Simulation summary

formula	symmetry	system	method	remark	surface energy per unit area [J m-2]
cerium rhodium silicide Ce4Rh12Si	Im-3m	(111) surface plane	r2SCAN	-	1.83
barium platinum phosphide BaPt2P3	P2_1/c	(10-1) surface plane	r2SCAN+rVV10	may be polar	1.24
intermetallic Ti3Pd5	P4/mmm	(111) surface plane	PBEsol	-	1.90
zirconium aluminum silicide Zr2AlSi2	Immm	(112) surface plane	r2SCAN	-	1.52